Simulation summary

Formula & Symmetry & Theory & Mean linear CTE at 300 K (r2SCAN+U, full QHA) [ppm/°C] \\
\hline
AlCr(BO3)2 & R-3 & r²SCAN+U, fully quasi-harmonic & 5.1 \\